crystal  space group  case  functional  result
La-Ag-In compound La2AgIn3  #156  under an applied pressure of 4.5 GPa  GGA-PBEsol  lowest zone-centre optic mode frequency (negative when imaginary) 83.13 cm-1
gold boride (AuB)  #139  -  HSE  lowest zone-centre optic mode frequency (negative when imaginary) 84.33 cm-1
cadmium silver rhodium hydride (CdAgRhH6)  #216  -  PET-OMAD-S (machine-learned potential)  lowest zone-centre optic mode frequency (negative when imaginary) -491.3 cm-1
titanium platinum phosphide (TiPt5P)  #123  -  HSE  lowest zone-centre optic mode frequency (negative when imaginary) 71.68 cm-1
cadmium zinc selenide (CdZn2Se3)  #156  under an applied pressure of 1.5 GPa  Stillinger-Weber (force field)  lowest zone-centre optic mode frequency (negative when imaginary) 60.16 cm-1
WNbMoAl  P4mm  -  GGA-PBEsol  lowest zone-centre optic mode frequency (negative when imaginary) 127.0 cm-1; e-ph resistivity at 300 K (I ∥ ab) 64.59 μΩ·cm; phonon-limited resistivity along the c axis at 300 K 66.00 μΩ·cm; electron-phonon coupling constant λ 1.172; electronic MFP λe (T = 300 K) 1.710 nm
Y2ZnNi3  R-3m  -  HISS  lowest zone-centre optic mode frequency (negative when imaginary) 38.72 cm-1
Ta-W-Ti compound TaW2Ti  #6  -  EAM (force field)  lowest zone-centre optic mode frequency (negative when imaginary) 93.11 cm-1
In2GaAlAs3P  Cm  +1% biaxial strain in the (001) plane  MACE-MPA-0+D3(BJ) (machine-learned potential)  lowest zone-centre optic mode frequency (negative when imaginary) 53.04 cm-1
Sn  #11  -  r²SCAN  lowest zone-centre optic mode frequency (negative when imaginary) 23.34 cm-1
MnP-type WP  -  -  PET-OMAD-S (machine-learned potential)  lowest zone-centre optic mode frequency (negative when imaginary) 131.7 cm-1
Ru-Co-Ni-Al compound RuCoNiAl3  #99  (110) plane strained biaxially by +2%, remaining dimensions unchanged  GGA-PBEsol  lowest zone-centre optic mode frequency (negative when imaginary) 125.3 cm-1